| formula | space group | system | theory | result |
|---|---|---|---|---|
| TaSi2 | P6222 | C40 structure, uniaxial tension along [10-10], all other stress components relaxed | DFT (r2SCAN) | tensile Cauchy stress σ at a strain of 15% 25.6 GPa; tensile Cauchy stress σ at a strain of 17.5% 25.0 GPa |
| VSi2 | P6222 | C40 structure, uniaxial tension along [0001], all other stress components relaxed | DFT (PBEsol) | tensile Cauchy stress σ at a strain of 15% 35.7 GPa; tensile Cauchy stress σ at a strain of 17.5% 37.2 GPa; tensile Cauchy stress σ at a strain of 20% 37.8 GPa; tensile Cauchy stress σ at a strain of 22.5% 37.7 GPa; tensile Cauchy stress σ at a strain of 25% 36.8 GPa |
| SrF2 | Fm-3m | CaF2-type, under uniaxial tensile stress along [100] | RPBE | tensile Cauchy stress σ at a strain of 1% 0.90 GPa; tensile Cauchy stress σ at a strain of 2.5% 2.24 GPa; tensile Cauchy stress σ at a strain of 5% 4.44 GPa; tensile Cauchy stress σ at a strain of 7.5% 6.61 GPa; tensile Cauchy stress σ at a strain of 10% 8.74 GPa; tensile Cauchy stress σ at a strain of 12.5% 10.8 GPa |
| ZnO | P63mc | wurtzite-type, uniaxial tension along [2-1-10] superimposed on a constant 8 GPa hydrostatic pressure, other stresses relaxed, stress and strain excluding the hydrostatic preload | DFT (PBEsol) | tensile Cauchy stress σ at a strain of 14.2% 10.5 GPa; tensile Cauchy stress σ at a strain of 14.6% 10.6 GPa; tensile Cauchy stress σ at a strain of 15% 10.6 GPa; tensile Cauchy stress σ at a strain of 15.3% 10.5 GPa; tensile Cauchy stress σ at a strain of 15.6% 10.2 GPa; tensile Cauchy stress σ at a strain of 16.2% 9.76 GPa |